First-principles data

dissociation of gaseous RuH(PF3)2⁺ into Ru(PF3)2 and H⁺
functional: ωB97M-V//ωB97X-D3(BJ)
remark: not checked against measurements; a ground state's spin is unsure
dissociation energy at 0 K: 9.13 eV

CH2CHCH2 adsorbed on Co/Si-terminated CoSi(100) precovered with 15.4 Si per nm², 1.17 nm² cell
functional: rev-vdW-DF2
remark: the surface itself rearranges; the layer rearranges into a higher form than its reference, and a lower one may exist
q_Bader(ads): -1.78 e
change in work function due to adsorption: -0.38 eV
wavenumber of the stiffest harmonic adsorbate mode: 2962 1/cm

pair of neutral He and Se atoms in vacuum, interaction energy as a fraction of the bare internuclear repulsion, lowest state identified
functional: scalar-relativistic r2SCAN
remark: not checked against measurements
screening function at an interatomic distance of 1.3 Å: 0.00461
screening function at an interatomic distance of 1.4 Å: 0.00377
screening function at an interatomic distance of 1.5 Å: 0.00332
screening function at an interatomic distance of 1.6 Å: 0.00312
screening function at an interatomic distance of 1.8 Å: 0.00256
screening function at an interatomic distance of 2 Å: 0.00150

zinc blende aluminum monophosphide, Sn substitutional on P, net charge -1 e
functional: DFT-HSE06
direction-independent on-site spring constant k of tin: 12.5 eV/Å²

gas-phase reaction HCl → Cl + H
functional: ωB97M(2)//PBE0-D3(BJ)
remark: not checked against measurements
298 K enthalpy of reaction: 428.9 kJ mol⁻¹

gaseous SiF(NHMe), name: fluoro(methylamido)silicon
functional: ωB97M-V without VV10//ωB97X-D3(BJ)
remark: not checked against measurements
static electronic polarizability (αxx + αyy + αzz)/3: 7.80 Å³

gas-phase reaction TaF4(NHMe) → TaHF4 + HN=CH2
functional: ωB97M-V//PBE0-D3(BJ)
remark: not checked against measurements
molar enthalpy of reaction, Δ_rH_m, at 298 K: 229.4 kJ mol⁻¹
Gibbs free energy of reaction at 298 K and 1 bar: 182 kJ mol⁻¹
Gibbs free energy of reaction at 500 K and 1 bar: 149 kJ mol⁻¹
Gibbs free energy of reaction at 700 K and 1 bar: 117 kJ mol⁻¹

cubic In2O3 (space group Ia-3) in which Sn replaces 3.12% of the In atoms (9.5×10²⁰ cm⁻³), ordered neutral dopants, site CN = 6 (O neighbors), undoped-host lattice (r2SCAN), site sym. -3, w/o SOC
functional: TASK on r2SCAN geometries
remark: not checked against measurements; another form is close in energy, and other methods may prefer it
free-electron-to-donor ratio n/ND: 1

monoclinic (P21/c) ZrO2 with Ge on 6.25% of the cation sites, with the dopants filling adjacent cation planes in turn, normal to the polar phase's b axis, stress-free, Zr30Ge2O64 cell
functional: r2SCAN+rVV10
remark: not checked against measurements
bulk modulus (Voigt–Reuss–Hill average): 204 GPa
isotropic aggregate shear modulus, (GV + GR)/2: 86 GPa

amorphous ternary oxide containing indium and zinc in a mole ratio of 1 to 2, O atom (bonded to 2 In and 3 Zn; 3.41 Å from the defect) at interstitial H (charge -1; as a hydroxyl; nearest metals Zn at 2.5 Å, Zn at 2.5 Å, Zn at 2.6 Å, Zn at 2.6 Å and In at 2.7 Å)
functional: DFT-r2SCAN
remark: not checked against measurements; a learned potential made the glass; it may ionize in a larger cell; metals trap two of the electrons, and in HSE06 such forms are almost never as stable as charge +1; without the cell's charged background, about 0.2 eV higher per unit of positive charge; with the core hole its sign may differ
O 1s XPS binding energy shift (initial-state approximation) referenced to the mean of all O sites in the defect-free film: -0.30 eV
change in the atom's initial-state O 1s binding energy on introducing the defect: -0.32 eV

periodic (110) heterostructure of rutile-structured TiO2 and ZrO2, 1 and 1 cation planes in turn, stress-free, space group Pc, the ideal rutile cell's axes a ≤ b
functional: DFT-PBEsol
remark: the same calculation in r2SCAN+rVV10 missed its lab check; the cell is polar, so this may be a frozen ferroelectric's response; undoped rutile TiO2 comes out much too soft
soft TO mode frequency for E ∥ a: 170 1/cm
soft phonon frequency for polarization along b: 170 1/cm
wavenumber of the soft transverse optical phonon polarised along c: 68 1/cm
proportion of the ionic dielectric response along a arising from the soft phonon: 0.45
soft-mode fraction of the ionic dielectric constant along b: 0.45
soft-mode fraction of the ionic dielectric constant along c: 0.35

bare Rh(111) slab, C atom (in C2H6Al; bonded to 3 H and Al) of reacted AlHMe2 (split into C2H6Al (on Rh) and H (on Rh)), areal coverage of 1.01 per square nanometer
functional: RPBE ΔSCF on r2SCAN+rVV10 geometries
remark: its lab check passed, but had no case like this; other products may be lower
Fermi-referenced C 1s XPS binding energy calibrated to a single measured peak: 283.36 eV

YRh5 (space group P6/mmm, no. 191), r²SCAN geometry
functional: r2SCAN+SOC + Boltzmann transport with a constant mean free path
remark: not checked against measurements
transverse orbital magnetoresistance Δρ/ρ at Bλ = 100 T nm (averaged over three axes): 2.9 %
transverse orbital magnetoresistance Δρ/ρ at Bλ = 1000 T nm (averaged over three axes): 58 %
longitudinal orbital magnetoresistance Δρ/ρ at Bℓ = 100 T nm, averaged over three axes: 1.2 %
longitudinal orbital magnetoresistance Δρ/ρ at Bℓ = 1000 T nm, averaged over three axes: 20 %

wurtzite aluminium nitride, Al-vacancy-assisted migration of Al-site Zr, path: the lowest for long-range travel, charge -2
functional: DFT-r2SCAN
remark: not checked against measurements
Em: 3.03 eV

pair of neutral Ne and Cl atoms in vacuum, pair energy minus the sum of the isolated-atom energies, lowest state found
functional: scalar-relativistic PBE0
remark: not checked against measurements
interaction potential at an internuclear distance of 0.125 Å: 8770.9 eV
interaction potential at an internuclear distance of 0.15 Å: 6467.2 eV
interaction potential at an internuclear distance of 0.2 Å: 3811.2 eV
interaction potential at an internuclear distance of 0.25 Å: 2397.2 eV
interaction potential at an internuclear distance of 0.3 Å: 1593.2 eV
interaction potential at an internuclear distance of 0.35 Å: 1115.7 eV

polar orthorhombic (Pca21) HfO2 with Lu on 18.8% of the cation sites and compensating vacancies on 4.69% of the O sites, stress-free, one quasi-random Hf26Lu6O61 cell
functional: DFT-r2SCAN
remark: not checked against measurements; the polar phase is strongly distorted; a more distorted form of the stress-free polar phase is lower
calculated band-gap energy (counting any defect levels): 4.55 eV